First-principles data

Task: estimate the DFT (PBEsol) result for Si-doped rutile TiO2 (3 Si replacing Ti in 8 formula units) (one quasi-random cell, stress-free, space group P-1) (remark: not checked against measurements; functionals give different space groups).
Answer: lowest zone-center optical phonon (24-atom cell, no LO-TO splitting) 109 cm-1 and highest zone-center optical phonon (24-atom cell, no LO-TO splitting) 851 cm-1

Q: What does DFT (PBEsol) give for rutile TiO2 with 1 Hf for Ti in 8 formula units (stress-free, space group C2/m) (remark: not checked against measurements)?
A: The lowest zone-center optical phonon (24-atom cell, no LO-TO splitting) is 43 cm-1 and the highest zone-center optical phonon (24-atom cell, no LO-TO splitting) is 807 cm-1.

Task: estimate the DFT (PBEsol) result for RP Ba3Zr2O7 ((001) film at -2% biaxial strain, space group Ccce) (remark: not checked against measurements).
Answer: lowest zone-center optical phonon (24-atom cell, no LO-TO splitting) 56 cm-1 and highest zone-center optical phonon (24-atom cell, no LO-TO splitting) 809 cm-1

Task: estimate the DFT (PBEsol) result for In/Ta-substituted SrTiO3 in the perovskite structure (1 Ti-site In and 1 Ti-site Ta per 8 f.u.) (lowest arrangement found, stress-free, space group P1) (remark: not checked against measurements; functionals give different space groups).
Answer: lowest zone-center optical phonon (40-atom cell, no LO-TO splitting) 36 cm-1 and highest zone-center optical phonon (40-atom cell, no LO-TO splitting) 840 cm-1